DFT results

Within PBE, orthorhombic GaAlAsBi (No. 25) (+2% uniaxial strain along [001], other dimensions held) is found to have an energy relative to the unstrained cell of 2.477 meV/atom and a uniaxial stress, positive in tension of 1.483 GPa.
monoclinic InAlGa₂N₃P (No. 6) (-2% biaxial strain in the (001) plane) was studied in PBE, where its energy relative to the unstrained cell equals 9.544 meV/atom and its mean in-plane stress, positive in tension equals -5.297 GPa.
tetragonal Pt₃Fe (No. 123) (+1.2% biaxial strain in the (001) plane) was studied in MEAM (force field), where its energy relative to the unstrained cell equals 2.728 meV/atom and its mean in-plane stress, positive in tension equals 2.456 GPa.
Within MACE-MPA-0 (machine-learned potential), cubic CoNi₃Si₈ (No. 221) (-0.75% biaxial strain in the (001) plane) is found to have an energy relative to the unstrained cell of 0.911 meV/atom and a mean in-plane stress, positive in tension of -1.476 GPa.
orthorhombic SnGeSi₂O₈ (No. 44) (+2% biaxial strain in the (010) plane, other dimensions held) was studied in PBEsol, where its energy relative to the unstrained cell equals 15.92 meV/atom and its mean in-plane stress, positive in tension equals 13.01 GPa.
BaTiO3 (Amm2) (+1.5% uniaxial strain along [001], other dimensions held) was studied in PET-OMat-S+D3(BJ) (machine-learned potential), where its energy relative to the unstrained cell equals 1.641 meV/atom and its uniaxial stress, positive in tension equals 2.575 GPa.
rhombohedral B₂CS (No. 160) (+1.2% biaxial strain in the (11-20) plane) was studied in PBEsol, where its energy relative to the unstrained cell equals 2.833 meV/atom and its mean in-plane stress, positive in tension equals 4.273 GPa.
monoclinic Pb₆SeS₅ (No. 12) (+1.5% biaxial strain in the (010) plane, other dimensions held) was studied in PET-OMat-S (machine-learned potential), where its energy relative to the unstrained cell equals 4.338 meV/atom and its mean in-plane stress, positive in tension equals 1.636 GPa.
Within PBEsol+D3(BJ), B3PAs2 (Imm2) (+0.8% biaxial strain in the (100) plane) is found to have an energy relative to the unstrained cell of 1.869 meV/atom and a mean in-plane stress, positive in tension of 3.067 GPa.
Within PBE, trigonal Cs₃Sb₂Br₉ (-1% uniaxial strain along [1-100]) is found to have an energy relative to the unstrained cell of 0.142 meV/atom and a uniaxial stress, positive in tension of -0.113 GPa.
ε-Ti₂N (No. 136) (+1% biaxial strain in the (001) plane, other dimensions held) was studied in PET-OMat-S (machine-learned potential), where its energy relative to the unstrained cell equals 3.873 meV/atom and its mean in-plane stress, positive in tension equals 4.686 GPa.
Within PBE+D3(BJ), monoclinic SnPtS₂Se₂ (No. 6) (+4.5% biaxial strain in the (001) plane) is found to have an energy relative to the unstrained cell of 34.56 meV/atom and a mean in-plane stress, positive in tension of 5.716 GPa.
rhombohedral InAlO₃ (No. 155) (+1% biaxial strain in the (10-10) plane) was studied in PBEsol, where its energy relative to the unstrained cell equals 1.794 meV/atom and its mean in-plane stress, positive in tension equals 3.075 GPa.
monoclinic Ga₃P₂N (No. 9) (-0.8% uniaxial strain along [010]) was studied in SevenNet-l3i5 (machine-learned potential), where its energy relative to the unstrained cell equals 0.370 meV/atom and its uniaxial stress, positive in tension equals -0.851 GPa.
Within MACE-MPA-0+D3(BJ) (machine-learned potential), monoclinic Ti₂Si₂N₄SO (No. 8) (-0.5% biaxial strain in the (001) plane) is found to have an energy relative to the unstrained cell of 0.586 meV/atom and a mean in-plane stress, positive in tension of -1.465 GPa.
rhombohedral ZrTi₂MoN₄ (No. 160) (+2.4% biaxial strain in the (10-10) plane) was studied in PET-MAD-S 1.6 (machine-learned potential), where its energy relative to the unstrained cell equals 13.72 meV/atom and its mean in-plane stress, positive in tension equals 8.784 GPa.